LiHfNO in Pmmn | DFT-PBEsol | E_f: -2.28 eV/atom